r²SCAN predicts that an extra Zn atom in organosilicate glass (SiCOH) with one methyl group to three Si (charge state 0, averaged over the lowest-energy site in each cell) (remark: not checked against measurements; the glass is a bond-switching model) has a dissolution energy relative to bulk Zn of 1.40 eV and a formation energy with μ_Zn set to the energy of an isolated Zn atom of -0.07 eV.

PBEsol on rescaled r2SCAN geometries gives B in an interstitial position ($\mathrm{B_{i}}$) in RhAl (space group No. 221) (lowest-energy site, B coordinated by 2 Rh and 4 Al, referenced to α-rhombohedral B) (remark: not checked against measurements) a solution energy E$_{sol}$ excluding zero-point energy of 3.87 eV.

PBEsol on r2SCAN geometries predicts that Al-site Fe ($\mathrm{Fe_{Al}}$) in NiAl (space group No. 221) (Δμ$_{i}$ ≤ 0 and vacancy E$_{f}$ ≥ 0 as the only bounds on the rich limits, no limits from other compounds) (remark: not checked against measurements) has a solution energy of Fe under Ni-rich conditions, relative to bulk Fe of 0.20 eV and a solution energy of Fe under Al-rich conditions, relative to bulk Fe of 1.32 eV.

PBEsol on r2SCAN geometries predicts that an interstitial Mg atom in a-SiO$_{2}$ with an OH:Si ratio of 1:6 (total charge +1, E$_{F}$ halfway between the band edges, sample mean over cells with the metal at each cell's lowest-energy site) (remark: not checked against measurements; the glass is a bond-switching model) has a dissolution energy relative to bulk Mg of 0.22 eV and a formation energy with μ_Mg set to the energy of an isolated Mg atom of -1.50 eV.

RPBE on r2SCAN geometries gives Mo on Rh's site in Rh (space group Fm-3m) (remark: not checked against measurements) a dissolution energy of Mo, referenced to bulk Mo of -0.94 eV.

PBEsol on rescaled r2SCAN geometries gives B in an interstitial position ($\mathrm{B_{i}}$) in TaC (space group No. 225) (lowest-energy site, B coordinated by 3 C and 1 Ta, referenced to α-rhombohedral B) (remark: not checked against measurements) a solution energy E$_{sol}$ excluding zero-point energy of 3.68 eV.

r2SCAN+rVV10 on r2SCAN geometries predicts that an excess Li atom dissolved in methylated organosilicate (SiCOH), one –CH3 per Si (total charge +1, E$_{F}$ halfway between the band edges, sample mean over cells with the metal at each cell's lowest-energy site) (remark: not checked against measurements; the glass is a bond-switching model) has a dissolution energy relative to bulk Li of -1.39 eV and a formation energy with μ_Li set to the energy of an isolated Li atom of -3.01 eV.

RPBE on r2SCAN geometries predicts that C-site Co ($\mathrm{Co_{C}}$) in V$_{2}$AlC (space group No. 194) (remark: not checked against measurements) has a defect formation energy of dissolved Co, carbon chemical potential from diamond, Co from its bulk of 4.25 eV.

PBE0-D3(BJ) on r2SCAN+rVV10 geometries gives one He atom in methylated silica glass (SiCOH) with three Si atoms per methyl group (simulation cell Si$_{30}$C$_{10}$O$_{55}$H$_{30}$) (lowest-energy solute site in one amorphous cell, centred 3.09 Å from the nearest atom of the solute-free host, minimum solute–host separation r(He–H) = 3.10 Å) (remark: not checked against measurements; the glass is a bond-switching model) an incorporation energy E$_{inc}$ (free-gas reference, negative means bound) of -0.04 eV.

RPBE on rescaled r2SCAN geometries predicts that the bound Cl–vacancy pair, with the vacancy on the Al site, in IrAl (space group No. 221) (Cl coordinated by 8 Ir and 6 Al, vacancy formation energy included, Cl from HCl releasing H$_{2}$, removed Al referenced to elemental Al) (remark: not checked against measurements; the real crystal is probably full of vacancies, unlike this ideal one) has a solution energy E$_{sol}$ excluding zero-point energy of 6.31 eV and an E$_{sol}$ incl. r2SCAN ZPE of 6.30 eV.

r2SCAN on r2SCAN+rVV10 geometries gives one triplet O2 molecule in amorphous SiO2 with one OH group to six Si (modelled as Si36O75H6) (at one cell's lowest site, centred 2.93 Å from the nearest atom of the undisturbed glass, closest contact O to H 2.77 Å) (remark: not checked against measurements; the glass is a bond-switching model; the search can miss sites where the gas takes an electron or reacts) an incorporation energy E$_{inc}$ (free-gas reference, negative means bound) of -0.06 eV.

RPBE on r2SCAN geometries predicts that Mo-site Ru ($\mathrm{Ru_{Mo}}$) in Mo$_{2}$N (space group No. 141) (remark: not checked against measurements; the host's order may not be its lowest; the perfect host can distort, which makes this less sure; the ideal crystal is unstable in this method; may not be converged with the cell's size) has a dissolution energy of Ru with elemental bulk Ru and Mo as reference states of 0.61 eV.

RPBE on r2SCAN geometries predicts that Ru on Ti's site in Ti5Si3 (space group P63/mcm) (the lowest of the inequivalent sites) (remark: not checked against measurements) has a dissolution energy of Ru with elemental bulk Ru and Ti as reference states of -0.02 eV.

r²SCAN gives a single Co impurity atom in a borosilicate glass of composition four B to 15 Si (total charge +1, E$_{F}$ halfway between the band edges, sample mean over cells with the metal at each cell's lowest-energy site) (remark: not checked against measurements; the glass is a bond-switching model) a dissolution energy relative to bulk Co of 2.66 eV and a formation energy with μ_Co set to the energy of an isolated Co atom of -1.97 eV.

PBE0-D3(BJ) on r2SCAN+rVV10 geometries predicts that one Kr atom in phosphosilicate glass with one P to eight Si (modelled as Si32P4O74) (at one cell's lowest site, centred 3.26 Å from the nearest atom of the undisturbed glass, closest contact Kr to O 3.29 Å) (remark: not checked against measurements; the glass is a bond-switching model) has an incorporation energy E$_{inc}$ (free-gas reference, negative means bound) of -0.30 eV.

r2SCAN+rVV10 on rescaled r2SCAN geometries predicts that C in an interstitial position ($\mathrm{C_{i}}$) in Ni$_{3}$Al (space group No. 221) (lowest-energy site, C coordinated by 6 Ni, relative to C in diamond) (remark: not checked against measurements; run without spin, though r2SCAN would give the crystal moments) has a solution energy E$_{sol}$ excluding zero-point energy of -0.36 eV.

r2SCAN on r2SCAN+rVV10 geometries gives one HCl molecule in Si$_{4}$O$_{5}$N$_{2}$ in the amorphous state (lowest-energy solute site in one amorphous cell, centred 3.14 Å from the nearest atom of the solute-free host, minimum solute–host separation r(H–O) = 1.89 Å) (remark: not checked against measurements; a learned potential made the glass; for the intact gas, which may also react with the glass) an incorporation energy E$_{inc}$ (free-gas reference, negative means bound) of -0.20 eV.

RPBE on r2SCAN geometries predicts that Cu on P's site in MoP (space group P-6m2) (remark: not checked against measurements) has a dissolution energy of Cu with elemental bulk Cu and P as reference states of 2.43 eV.

RPBE on r2SCAN geometries gives Mo-site Al ($\mathrm{Al_{Mo}}$) in MoC (space group No. 187) (remark: not checked against measurements) a dissolution energy of Al with elemental bulk Al and Mo as reference states of 2.73 eV.

r2SCAN+rVV10 on rescaled r2SCAN geometries gives F in an interstitial position ($\mathrm{F_{i}}$) in Mo (space group No. 229) (energetically favored site, fluorine surrounded by 4 Mo, supplied by HF decomposition giving off H$_{2}$) (remark: not checked against measurements) a solution energy E$_{sol}$ excluding zero-point energy of 4.22 eV and an E$_{sol}$ incl. r2SCAN ZPE of 4.20 eV.

r²SCAN predicts that Ru interstitial in a-HfO$_{2}$ (charge state 0, averaged over the lowest-energy site in each cell) (remark: not checked against measurements; a learned potential made the glass) has a dissolution energy relative to bulk Ru of 3.02 eV and a formation energy with μ_Ru set to the energy of an isolated Ru atom of -3.25 eV.

r2SCAN on r2SCAN+rVV10 geometries gives one He atom in Si$_{44}$N$_{62}$H$_{26}$ model of a-SiN:H with 20% hydrogen content (lowest-energy solute site in one amorphous cell, centred 2.25 Å from the nearest atom of the solute-free host, minimum solute–host separation r(He–H) = 2.29 Å) (remark: not checked against measurements; the glass is a bond-switching model) an incorporation energy E$_{inc}$ (free-gas reference, negative means bound) of 0.07 eV.

r2SCAN on r2SCAN+rVV10 geometries predicts that one Ne atom in porous organosilicate glass (SiCOH) with two methyl groups to three Si (modelled as Si27C18O45H54) (at one cell's lowest site, centred 3 Å from the nearest atom of the undisturbed glass, closest contact Ne to H 2.99 Å) (remark: not checked against measurements; the glass is a bond-switching model) has an incorporation energy E$_{inc}$ (free-gas reference, negative means bound) of -0.05 eV.

optB86b-vdW on r2SCAN geometries gives Na on Ti's site in TiN (space group Fm-3m) (remark: not checked against measurements) a dissolution energy of Na with elemental bulk Na and Ti as reference states of 3.19 eV.

RPBE on rescaled r2SCAN geometries predicts that P trapped at a vacancy of Al in RuAl (space group Pm-3m) (P next to 8 Ru and 6 Al, including the vacancy's formation, P taken from P2 gas, removed Al referred to the pure element) (remark: not checked against measurements) has a solution energy E$_{sol}$ excluding zero-point energy of -0.76 eV and an E$_{sol}$ incl. r2SCAN ZPE of -0.74 eV.

PBEsol on r2SCAN geometries predicts that Ru at a substitutional site ($\mathrm{Ru_{W}}$) in W (space group No. 223) (lowest-energy inequivalent site) (remark: not checked against measurements) has a dissolution energy of Ru, referenced to bulk Ru of -0.04 eV.

RPBE on r2SCAN geometries predicts that Pt on Ti's site in TiAl3 (space group I4/mmm) (remark: not checked against measurements) has a dissolution energy of Pt with elemental bulk Pt and Ti as reference states of 0.09 eV.

DD-PBE0 on r2SCAN geometries predicts that Co interstitial in a-InGaZnO$_{4}$ (total charge +3, E$_{F}$ halfway between the band edges, sample mean over cells with the metal at each cell's lowest-energy site) (remark: not checked against measurements; a learned potential made the glass) has a formation energy with μ_Co set to the energy of an isolated Co atom of -6.09 eV.

PBEsol on rescaled r2SCAN geometries predicts that O trapped at a vacancy of Si in TiSi2 (space group Fddd) (O next to 1 Si and 2 Ti, including the vacancy's formation, O taken from O2 gas, removed Si referred to the pure element) (remark: not checked against measurements) has a solution energy E$_{sol}$ excluding zero-point energy of -0.14 eV and an E$_{sol}$ incl. r2SCAN ZPE of -0.11 eV.

DD-PBE0 on r2SCAN geometries predicts that an extra Sn atom in amorphous InGaZnO4 (charge +4, Fermi level at mid-gap, mean over cells' lowest sites) (remark: not checked against measurements; a learned potential made the glass) has a formation energy with μ_Sn set to the energy of an isolated Sn atom of -7.41 eV.

PBEsol on r2SCAN geometries gives an extra Cu atom in amorphous HfSiO4 (charge -1, Fermi level at mid-gap, mean over cells' lowest sites) (remark: not checked against measurements; a learned potential made the glass) a dissolution energy relative to bulk Cu of 3.06 eV and a formation energy with μ_Cu set to the energy of an isolated Cu atom of -1.01 eV.

r2SCAN+rVV10 on r2SCAN geometries predicts that Al interstitial in a-Y$_{2}$Si$_{2}$O$_{7}$ (total charge +1, E$_{F}$ halfway between the band edges, sample mean over cells with the metal at each cell's lowest-energy site) (remark: not checked against measurements; a learned potential made the glass) has a dissolution energy relative to bulk Al of -1.35 eV and a formation energy with μ_Al set to the energy of an isolated Al atom of -5.09 eV.